Compound  Symmetry  Functional  Result
orthorhombic Mo5Nb7  #65  DFT-r2SCAN  C11 346 GPa; C12 141 GPa; C13 144 GPa; C22 350 GPa; C23 140 GPa; C33 367 GPa
orthorhombic N2OTiZn2  #36  DFT-r2SCAN  C44 45.4 GPa; C55 46.1 GPa; C66 48.0 GPa
tetragonal Al4Pd3PtY2  #115  DFT-r2SCAN  C11 139 GPa; C12 95.2 GPa; C13 116 GPa; C33 145 GPa; C44 41.0 GPa; C66 15.1 GPa
ZnNbO3F  C2/m  DFT-r2SCAN  C46 -14.4 GPa
monoclinic PaRb3S6Sn2  #12  r2SCAN+rVV10  C44 23.7 GPa; C55 24.7 GPa; C66 21.8 GPa; C15 -9.9 GPa; C25 11.0 GPa; C35 1.4 GPa
tetragonal CoO3PScSr2  #129  DFT-r2SCAN  C11 192 GPa; C12 89.7 GPa; C13 64.5 GPa; C33 145 GPa; C44 58.2 GPa; C66 79.1 GPa
orthorhombic CrMnZr  #74  DFT-r2SCAN  C44 62.2 GPa; C55 67.9 GPa; C66 69.3 GPa
monoclinic La3Rh2Zn4  #12  DFT-r2SCAN  C46 5.0 GPa
V2MoAl  Ama2  DFT-r2SCAN  C44 97.6 GPa; C55 63.3 GPa; C66 65.7 GPa
monoclinic FGeO3P  #14  r2SCAN+rVV10  C44 24.7 GPa; C55 26.7 GPa; C66 21.5 GPa; C15 24.2 GPa; C25 6.0 GPa; C35 17.2 GPa
C14H14N8NiO2  P21/c  r2SCAN+rVV10  C44 12.2 GPa; C55 7.8 GPa; C66 17.3 GPa; C15 -3.3 GPa; C25 -7.8 GPa; C35 -1.9 GPa
trigonal AlFeO6Te  #163  r2SCAN+U  C11 378 GPa; C12 147 GPa; C13 113 GPa; C33 266 GPa; C44 107 GPa; C15 -3.3 GPa
BaFeN2  Cmce  DFT-r2SCAN  C44 23.5 GPa; C55 11.0 GPa; C66 10.6 GPa
monoclinic F5HgRb  #12  DFT-r2SCAN  C46 0.5 GPa
Ba6BiSb2As  P21/c  r2SCAN+rVV10  C46 -0.7 GPa
CoFe2Se4  C2/m  DFT-r2SCAN  C11 27.2 GPa; C12 20.5 GPa; C13 22.7 GPa; C22 107 GPa; C23 38.2 GPa; C33 62.6 GPa
SmAlO3  Pnma  DFT-r2SCAN  C11 314 GPa; C12 109 GPa; C13 115 GPa; C22 338 GPa; C23 154 GPa; C33 408 GPa
orthorhombic NTi2Zn  #63  DFT-r2SCAN  C44 87.2 GPa; C55 115 GPa; C66 108 GPa
trigonal Al2BaO8Ti2  #147  DFT-r2SCAN  C11 133 GPa; C12 64.4 GPa; C13 52.1 GPa; C33 102 GPa; C44 24.1 GPa; C14 3.1 GPa
orthorhombic Al5Co2Y  #71  DFT-r2SCAN  C11 164 GPa; C12 75.4 GPa; C13 67.3 GPa; C22 193 GPa; C23 89.1 GPa; C33 150 GPa
orthorhombic AlIn2Pt3Zr3  #38  DFT-r2SCAN  C44 78.4 GPa; C55 85.5 GPa; C66 81.5 GPa
rhombohedral As3LaZn3  #148  DFT-r2SCAN  C15 -7.1 GPa
hexagonal Mn6Sn6Tb  #191  DFT-r2SCAN  C11 114 GPa; C12 23.7 GPa; C13 29.0 GPa; C33 151 GPa; C44 49.3 GPa
orthorhombic AlY4Zn3  #47  DFT-r2SCAN  C44 25.0 GPa; C55 57.0 GPa; C66 58.3 GPa
triclinic CrO3V  #1  r2SCAN+U  C11 362 GPa; C12 171 GPa; C13 151 GPa; C22 364 GPa; C23 151 GPa; C33 382 GPa
tetragonal PtRh4Zn5  #123  DFT-r2SCAN  C11 267 GPa; C12 164 GPa; C13 162 GPa; C33 269 GPa; C44 110 GPa; C66 111 GPa
monoclinic O9P2SnSr2  #15  DFT-r2SCAN  C44 48.3 GPa; C55 68.5 GPa; C66 27.7 GPa; C15 -11.1 GPa; C25 10.3 GPa; C35 26.6 GPa
monoclinic Ba2CaTe4Y  #10  r2SCAN+rVV10  C44 37.1 GPa; C55 36.2 GPa; C66 25.1 GPa; C15 -14.5 GPa; C25 15.1 GPa; C35 -0.3 GPa
monoclinic AgAsS2  #15  DFT-r2SCAN  C44 7.5 GPa; C55 12.9 GPa; C66 19.0 GPa; C15 -11.6 GPa; C25 -3.7 GPa; C35 -1.6 GPa
BiMn2SnO6  P1  r2SCAN+U  C11 241 GPa; C12 133 GPa; C13 90.8 GPa; C22 240 GPa; C23 89.4 GPa; C33 153 GPa
monoclinic Ge3In2Sr2  #12  DFT-r2SCAN  C46 -3.6 GPa
monoclinic NiSO4·H2O  #15  r2SCAN+U  C46 6.9 GPa